{"compound": "RbFeSi3O8", "space_group": "C2", "method": "PBE+U", "largest spin moment on one atom [μB]": 4.270}